DFT results

LAK + defect scattering theory run on CoSi2 (Fm-3m), Si on Co's site (remark: not checked against measurements) finished: dρ_0/dc (c → 0) = 7.45 μΩ cm per at.%
LAK + defect scattering theory run on cubic Al₃Sc (#221), point defect Fᵢ (remark: not checked against measurements) finished: dρ_0/dc (c → 0) = 13.1 μΩ cm per at.%
PBEsol + defect scattering theory run on cubic NiAl (#221), point defect S_Ni (remark: not checked against measurements) finished: dρ_0/dc (c → 0) = 12.6 μΩ cm per at.%
LAK + defect scattering theory run on cubic RhAl (#221), point defect Nᵢ (remark: not checked against measurements; another form has nearly the same energy) finished: dρ_0/dc (c → 0) = 40.4 μΩ cm per at.%